Simulation summary

When the Au_{Si}–N_{Si} center in diamond cubic silicon (charge 0, spin 1, about C3v symmetry, nucleus: Si with 4 Si at 2.36 Å, 5.9 Å from the atom with the most spin, mean of 3 alike) is calculated with HSE06 (remark: the ground state is unsure; the isotropic part lacks core polarization), the Fermi-contact hyperfine coupling a for silicon-29 is -6.17 MHz and the A_dip(²⁹Si) (A∥ = A_iso + 2A_dip) is -1.33 MHz.

When As_{N} in β-silicon nitride [P63/m] (charge +1, spin 1/2, on the N site with 3 Si at a mean 1.73 Å, about C3h symmetry, nucleus: Si with 4 N at 1.72 to 1.74 Å, 4.39 Å from the atom with the most spin, mean of 6 alike) is calculated with r²SCAN on HSE06 geometries (remark: this charge is never the stable one; the isotropic part lacks core polarization), the Fermi-contact hyperfine coupling a for silicon-29 is -1.31 MHz and the A_dip(²⁹Si) (A∥ = A_iso + 2A_dip) is -0.28 MHz.

When the Va_{Ge}–F_{i} center in zincblende Si0.5Ge0.5 (an ordered alloy, charge -1, spin 1, about Cs symmetry, nucleus: Si with 4 Ge at 2.40 to 2.42 Å, 2.42 Å from the atom with the most spin, mean of 2 alike, the higher in isotropic coupling's size of 2 such) is calculated with r²SCAN on HSE06 geometries (remark: the isotropic part lacks core polarization), the Fermi-contact hyperfine coupling a for silicon-29 is -14.4 MHz and the A_dip(²⁹Si) (A∥ = A_iso + 2A_dip) is -2.67 MHz.

When the Va_{C}–Va_{C} center in 4H-silicon carbide (4H polytype, charge +1, spin 1/2, on the hexagonal site of C and the quasi-cubic site of C, about Cs symmetry, nucleus: Si with 3 C at 1.87 to 1.91 Å and 1 Si at 2.62 Å, with the most spin, mean of 2 alike) is calculated with r²SCAN on HSE06 geometries (remark: the isotropic part lacks core polarization), the Fermi-contact hyperfine coupling a for silicon-29 is -240 MHz and the A_dip(²⁹Si) (A∥ = A_iso + 2A_dip) is -30.0 MHz.